Simulation summary

loss of one O atom from adsorbed CH3O to the surface, forming CH3* and O*, on Al-terminated Ni2Al3(10-11) by rev-vdW-DF2 (remark: not checked against measurements) => reaction energy (each species adsorbed separately) -1.54 eV
the aqueous cleavage of the Si-N bond of SiCl(OH)2-NHSiH3 (a cluster model of nitride with leftover Cl) by H3PO4 with H3O⁺, 3 further explicit waters, etchant at 1 mol/L, its parts already together, associative path by ωB97M-V/SMD//B3LYP-D4 (remark: this method missed its lab check) => electronic energy of the reactant complex relative to the separated reactants -52.2 kJ/mol, electronic energy of the first transition state relative to the separated reactants (Si-O forms) -50.7 kJ/mol, electronic energy of the intermediate relative to the separated reactants (adduct) -82.6 kJ/mol, electronic energy of the second transition state relative to the separated reactants (Si-N breaks) -53.1 kJ/mol, electronic energy of the product complex relative to the separated reactants -115.7 kJ/mol